r2SCAN on HSE06 geometries gives the B-C pair (BSi–CO) in α-quartz silica [P3221, No. 154] (spin-1/2 center with charge 0 and roughly C1 symmetry) a net spin on all the B atoms of 0.01 electrons, a net spin on all the C atoms of 0.74 electrons, a net spin on all the O atoms of 0.21 electrons and a net spin on all the Si atoms of 0.04 electrons.